one extra In atom in amorphous SiC:H containing 42% H, charge: 0, configurational average over supercells
functional: r2SCAN+rVV10 on r2SCAN geometries
remark: not checked against measurements; the glass is a bond-switching model; charge or spin leaves the guest in some cells
barrier to migrate 10 Å from its lowest site: 1.92 eV